Computed values

PBEsol ΔSCF on r²SCAN geometries gives interstitial Ir in α-Al2O3 (space group R-3c) (charge +1, atom: Al with 4 O at 1.76 to 1.97 Å and 1 Ir at 2.20 Å, 2.2 Å from the defect) (remark: such values missed their lab check, which had only other elements) a core-level Al 2p binding-energy shift (relative to the perfect crystal) of -0.45 eV. PBEsol ΔSCF on HSE06+D3(BJ) geometries gives an Al atom (bonded to 4 O at 1.71 to 1.86 Å; 1.7 Å from the defect's centre; 1.9 Å into the amorphous Al2O3 from the interface) at an O dangling bond (backed by two Al) (charge -1; 1.6 Å into the amorphous Al2O3 from the interface) in a stack of a-Al2O3-coated MoS2 monolayer (remark: atoms' shifts narrowly missed their lab check; one small model of the interface; the frozen core made Al's shifts 12% off in test molecules) a core-level Al 2p binding-energy shift (relative to the mean line inside the amorphous Al2O3 without the defect) of -1.52 eV, an initial-state part of the Al 2p shift (relative to the mean line inside the amorphous Al2O3 without the defect) of -1.43 eV and a final-state (screening) part of the Al 2p shift (relative to the mean line inside the amorphous Al2O3 without the defect) of -0.09 eV. PBEsol ΔSCF on r²SCAN geometries predicts that Al on Si's site next to N on C's site in 4H-SiC (space group P63mc) (4H polytype, charge 0, on the Si site with 4 C at 1.88 to 1.89 Å and the C site with 4 Si at 1.88 to 1.90 Å, atom: Al with 3 C at 1.96 to 1.97 Å and 1 N at 2.00 Å, part of the defect) (remark: such values missed their lab check, which had only other elements) has a core-level Al 2p binding-energy shift (relative to Al on Si's site at charge -1) of 1.02 eV. HSE06 ΔSCF on r²SCAN geometries predicts that the complex formed by Al-site Mg and O-site N in rhombohedral LaAlO3 (charge +2, atom: Al with 4 O at 1.72 to 1.96 Å and 1 N at 1.84 Å, 1.8 Å from the defect) (remark: such values missed their lab check, which had only other elements) has a core-level Al 2p binding-energy shift (relative to the perfect crystal) of 0.22 eV. HSE06 ΔSCF predicts that an Al atom (bonded to 3 O at 1.73 to 1.84 Å and 1 Al at 2.46 Å; 1.6 Å from the defect's centre; 7.2 Å into the amorphous Al2O3 from the other interface) at an O vacancy (charge 0; 6.7 Å into the amorphous Al2O3 from the interface) in a stack of Si(001)–Al2O3 interface (remark: atoms' shifts narrowly missed their lab check; one small model of the interface; includes a wider rearrangement of the stack; the frozen core made Al's shifts 12% off in test molecules) has a core-level Al 2p binding-energy shift (relative to the same atom without the defect) of -1.36 eV. r²SCAN ΔSCF on HSE06 geometries gives an Al atom (bonded to 4 O at 1.73 to 1.82 Å; 4.1 Å from the defect's centre; 4.6 Å into the amorphous Al2O3 from the interface at the Ga face (0001) of GaN) at interstitial H (charge -1; 3.3 Å into the amorphous Al2O3 from the interface at the Ga face (0001) of GaN) in a stack of Al2O3/GaN(0001) interface (remark: atoms' shifts narrowly missed their lab check; one small model of the interface; the glass has partly ordered; includes a wider rearrangement of the stack; the frozen core made Al's shifts 12% off in test molecules) a core-level Al 2p binding-energy shift (relative to the mean line inside the amorphous Al2O3 without the defect) of -0.19 eV. HSE06 ΔSCF gives an Al atom (bonded to 3 N at 1.87 to 1.91 Å; 1.9 Å from the defect's centre; 1.0 Å into the Al0.25Ga0.75N from the interface at the N face (000-1) of GaN) at an N vacancy (charge 0; spin moment 1 μB; 1.6 Å into the Al0.25Ga0.75N from the interface at the N face (000-1) of GaN) in a stack of coherent epitaxial film of Al0.25Ga0.75N on the (0001) surface of GaN (remark: atoms' shifts narrowly missed their lab check; one small model of the interface; the alloy is an ordered stand-in; the mean of any spin-split line; includes a move of the unpaired electrons, which photoemission may not show; the frozen core made Al's shifts 12% off in test molecules) a core-level Al 2p binding-energy shift (relative to the mean line inside the Al0.25Ga0.75N without the defect) of -0.02 eV. HSE06 ΔSCF on r²SCAN geometries predicts that the complex formed by Ga-site Al and Ga-site In in wurtzite GaN (charge 0, atom: Al with 4 N at 1.87 to 1.90 Å, part of the defect) (remark: such values missed their lab check, which had only other elements) has a core-level Al 2p binding-energy shift (relative to Al on Ga's site at charge 0) of -0.06 eV.